First-principles data

- Ag$_{2}$CdSiTe$_{4}$ (1 0 3) [I$\bar{4}$2m, No. 121]: r2SCAN meta-GGA surface energy per unit area 0.3 J/m²
- LiLaBi$_{2}$ (1 0 2) [P4/nmm, No. 129]: r2SCAN meta-GGA surface energy per unit area 0.6 J/m²
- CsCl-type YZn (1 1 1): r2SCAN meta-GGA surface energy per unit area 1.3 J/m²
- Be$_{8}$Cd$_{8}$Ge$_{16}$SbP$_{31}$ (1 1 0) [P1, No. 1]: r2SCAN meta-GGA (remark: may be polar) surface energy per unit area 0.9 J/m²
- β-zirconium monosilicide (1 0 1): r2SCAN meta-GGA surface energy per unit area 1.6 J/m²
- ordered Ta$_{2.5}$Nb$_{0.5}$C$_{2}$ (0 0 1) [C2/m, No. 12]: DFT (PBEsol) surface energy per unit area 3.2 J/m²
- ScRuAl (0001) [P$\bar{6}$m2, No. 187]: r2SCAN meta-GGA surface energy per unit area 1.4 J/m²
- HfCuSi$_{2}$ (1 1 1) [P4/nmm, No. 129]: r2SCAN+rVV10 surface energy per unit area 1.9 J/m²